DFT results

Crystal  Symmetry  Case  Functional  Result
MoReS4  P-6m2, hexagonal  -  LDA  density of states within about 0.2 eV of the Fermi level 0.609 states/eV per atom
Sc2InGaO6  R3  -2.25% biaxial strain in the (0001) plane  PET-OMat-S (machine-learned potential)  energy relative to the unstrained cell 12.95 meV/atom; mean in-plane stress, positive in tension -8.074 GPa